According to r2SCAN meta-GGA, monoclinic Ga7ScN8 in Cm, monoclinic has a rms displacement along one axis at 0 K (Sc) of 0.040 Å, a rms displacement along one axis at 0 K (Ga) of 0.035 Å and a rms displacement along one axis at 0 K (N) of 0.049 Å.

At the r2SCAN+rVV10 level, Tl3VSe4 in I-43m shows a rms displacement along one axis at 0 K (Tl) of 0.053 Å, a rms displacement along one axis at 0 K (V) of 0.043 Å and a rms displacement along one axis at 0 K (Se) of 0.051 Å.

At the r2SCAN meta-GGA level, orthorhombic Sc5As4Te in Immm, orthorhombic shows a rms displacement along one axis at 0 K (Sc) of 0.047 Å, a rms displacement along one axis at 0 K (As) of 0.039 Å and a rms displacement along one axis at 0 K (Te) of 0.035 Å.

At the r2SCAN+rVV10 level, GaGeSe in R-3m shows a rms displacement along one axis at 0 K (Ga) of 0.045 Å, a rms displacement along one axis at 0 K (Ge) of 0.043 Å and a rms displacement along one axis at 0 K (Se) of 0.044 Å.

According to r2SCAN meta-GGA, MgBe2Se3 in Cc has a rms displacement along one axis at 0 K (Mg) of 0.058 Å, a rms displacement along one axis at 0 K (Be) of 0.070 Å and a rms displacement along one axis at 0 K (Se) of 0.041 Å.

According to r2SCAN meta-GGA, tetragonal ScLaGe in I4/mmm, tetragonal has a rms displacement along one axis at 0 K (La) of 0.037 Å, a rms displacement along one axis at 0 K (Sc) of 0.051 Å and a rms displacement along one axis at 0 K (Ge) of 0.043 Å.

According to r2SCAN meta-GGA, monoclinic SnCrKS4 in Pm, monoclinic has a rms displacement along one axis at 0 K (K) of 0.071 Å, a rms displacement along one axis at 0 K (Cr) of 0.042 Å, a rms displacement along one axis at 0 K (Sn) of 0.038 Å and a rms displacement along one axis at 0 K (S) of 0.051 Å.

At the r2SCAN meta-GGA level, trigonal yttrium trifluoride in P-3c1, trigonal shows a rms displacement along one axis at 0 K (Y) of 0.036 Å and a rms displacement along one axis at 0 K (F) of 0.061 Å.

At the r2SCAN meta-GGA level, orthorhombic TaCa2Na3O6 in Fddd, orthorhombic shows a rms displacement along one axis at 0 K (Na) of 0.064 Å, a rms displacement along one axis at 0 K (Ca) of 0.044 Å, a rms displacement along one axis at 0 K (Ta) of 0.027 Å and a rms displacement along one axis at 0 K (O) of 0.054 Å.

At the r2SCAN+rVV10 level, Sb2Te2S in R-3m shows a rms displacement along one axis at 0 K (Sb) of 0.044 Å, a rms displacement along one axis at 0 K (Te) of 0.041 Å and a rms displacement along one axis at 0 K (S) of 0.064 Å.

At the r2SCAN meta-GGA level, palladosilicide (palladium silicide) shows a rms displacement along one axis at 0 K (Pd) of 0.039 Å and a rms displacement along one axis at 0 K (Si) of 0.051 Å.

According to r2SCAN meta-GGA, monoclinic disodium tellurite in P21/c, monoclinic has a rms displacement along one axis at 0 K (Na) of 0.067 Å, a rms displacement along one axis at 0 K (Te) of 0.036 Å and a rms displacement along one axis at 0 K (O) of 0.064 Å.